{"formula": "La2Zn4Al3Si", "sg": "C222", "case": "Au substituting for Zn (site 2 of 3), 1 in 12", "xc": "r2SCAN meta-GGA", "substitution energy [eV]": -0.88}
{"formula": "BaNi2Zn3", "sg": "Cmcm, #63", "xc": "DFT (PBEsol)", "calculated band gap [eV]": 0.00}
{"formula": "BeTe2Zn(010) surface", "sg": "Pna2_1, #33", "case": "16.5 Å film", "xc": "HSE06 hybrid DFT", "electron affinity [eV]": 2.91}
{"formula": "Ni14TaZn", "sg": "P4/mmm, #123", "xc": "HSE06 hybrid DFT", "largest spin moment on one atom [μB]": 1.221}
{"formula": "MnNiSe4", "sg": "C2/m", "xc": "rev-vdW-DF2", "density of states within about 0.4 eV of the Fermi level [states/eV per atom]": 0.546, "spin polarisation near the Fermi level [%]": -17.54, "largest spin moment on one atom [μB]": 2.640}
{"formula": "AlGa4In5P4Sb6", "sg": "Cm, #8", "xc": "r2SCAN meta-GGA", "energy of mixing from Ga2Al3P2Sb3 and Ga2In3P2Sb3 in the R3m structure [meV/atom]": -2.150}
{"formula": "Fe4Ni5", "sg": "I4/mmm", "xc": "r2SCAN meta-GGA", "volume [Å³ per atom]": 11.2}
{"formula": "CuRuZn2", "sg": "P4/mmm, #123", "case": "point defect V_Cu⁰, 32-atom cell, from the pure elements", "xc": "PET-MAD-S 1.6 (machine-learned potential)", "defect formation energy [eV]": 0.87}
{"formula": "CdK2S4Sn", "sg": "I-4, #82", "xc": "vdW-DF2", "calculated band gap [eV]": 1.82, "experiment": "CdK2S4Sn (monoclinic): band gap 2.2 eV"}
{"formula": "GeNiSr2(11-20) surface", "sg": "R3m, #160", "case": "6.3 Å film", "xc": "DFT (PBEsol)", "surface energy [J/m²]": 0.75}
{"formula": "AgCuMg(100) surface", "sg": "P4/nmm, #129", "case": "7.6 Å film", "xc": "TASK", "density of states within about 0.2 eV of the Fermi level [states/eV per atom]": 0.291}
{"formula": "Al3Cu2RhZr3", "sg": "P-62m, #189", "xc": "DFT-LDA", "remark": "doubtful: it includes the strain energy of another functional's geometry", "energy of formation [eV per atom]": -0.59}
{"formula": "Ba3NaO9Ta2", "sg": "P-3m1, #164", "xc": "DFT (PBEsol)", "density of states within about 0.4 eV of the Fermi level [states/eV per atom]": 0.652}
{"formula": "ScTiAl6", "sg": "P4/mmm", "case": "neutral Sc-on-Al antisite (next to 8 Al and 4 Ti), 32-atom cell", "xc": "HSE06 hybrid DFT", "density of states within about 0.4 eV of the Fermi level [states/eV per atom]": 0.329}
{"formula": "RbLi2F3", "sg": "I4/mmm", "case": "(100) surface, 5.8 Å film", "xc": "MS-B86bl", "remark": "doubtful: it includes the strain energy of another functional's geometry", "surface energy [J/m²]": 0.27}
{"formula": "ordered ZnS0.125Te0.875", "sg": "R3m, #160", "case": "point defect V_Te⁰ (site 5 of 7), 48-atom cell, from the pure elements", "xc": "HSE06 hybrid DFT", "remark": "doubtful: the cells may differ in a second way, such as a distortion that only some of them made, so their differences needn't come from the stated change", "defect formation energy [eV]": 3.55}
{"formula": "InMg4Pd3", "sg": "P4/mmm, #123", "xc": "DFT-LDA", "density of states within about 0.4 eV of the Fermi level [states/eV per atom]": 0.334}
{"formula": "NOP", "sg": "Cc, #9", "case": "point defect F_O, 1 in 12", "xc": "r2SCAN meta-GGA", "net spin moment of the cell [μB]": 1, "largest spin moment on one atom [μB]": 0.163}
{"formula": "AlCsTe2(100) surface", "sg": "I4/mcm, #140", "case": "4.5 Å film", "xc": "MGGAC", "calculated smallest direct gap [eV]": 3.529}
{"formula": "Nb4Co3RuAl2", "sg": "C2", "xc": "r2SCAN meta-GGA", "mean distance from Co to its 10 nearest neighbours [Å]": 2.589, "mean distance from Ru to its 10 nearest neighbours [Å]": 2.666}
{"formula": "SnGeSi4", "sg": "P3m1", "xc": "DFT (PBEsol)", "shear modulus (Hill average) [GPa]": 45.05, "Young's modulus (Hill average) [GPa]": 112.6, "elastic constant C11 [GPa]": 136.0, "elastic constant C12 [GPa]": 49.00, "elastic constant C13 [GPa]": 35.82}
{"formula": "anti-ThCr2Si2-type BiLa2O2", "xc": "DFT-LDA", "density of states within about 0.4 eV of the Fermi level [states/eV per atom]": 0.161}
{"formula": "Ge3N8SiSn2", "sg": "R3m, #160", "case": "point defect V_Sn⁰ (4-fold site), 28-atom cell, from the pure elements", "xc": "AM05", "remark": "doubtful: it includes the strain energy of another functional's geometry", "defect formation energy [eV]": 7.97}
{"formula": "CoSnTi4(101) surface", "sg": "P4/mcc, #124", "case": "6.0 Å film", "xc": "HSE06 hybrid DFT", "calculated band gap [eV]": 0.00}